* BaY2O2 (space group I4/mmm), (100) surface, 7.9 Å film: v2-sregTM E$_{vac}$ − E$_F$ 2.46 eV
* 6H-BaFeO$_3$, Na dopant on a Ba site (NaBa) (site 2 of 2), 1/6 substitution: r²SCAN unit-cell parameter a 5.594 Å, c-axis lattice parameter 13.62 Å, mean distance between the dopant and its 12 nearest neighbours 2.814 Å, relative change in volume per atom -1.458 %
* Mg$_3$S$_2$Se (1 0 0) surface (space group Immm, orthorhombic), thickness t = 9.3 Å: MS-PBEl γ$_{surf}$ 0.86 J/m2
* MnIr4 (space group I4/m): SevenNet-l3i5 (machine-learned potential) (remark: not the ground state) lowest Γ-point phonon frequency excluding acoustic modes (imaginary reported as negative) 96.11 cm^-1
* B$_4$Co$_5$La$_2$ (space group Fmmm, orthorhombic), Rh dopant on a Co site (RhCo) (site 2 of 3), 1/15 substitution: GGA-PBEsol near-Fermi-level density of states (DOS, window half-width ≈ 0.4 eV) 0.469 states/eV per atom
* ScTi$_3$ (space group Pmmn, orthorhombic): PET-OMat-S (machine-learned potential) cell volume per atom 18.9 A^3/atom
* CdCu$_2$O$_3$ (space group Pmmn, orthorhombic): SevenNet-0 (machine-learned potential) formation energy per atom -0.72 eV atom⁻¹
* C$_5$Ta$_3$Zr$_2$ (1 1 0) surface (space group I4/mmm, tetragonal), thickness t = 9.1 Å: r²SCAN E$_{vac}$ − E$_F$ 3.41 eV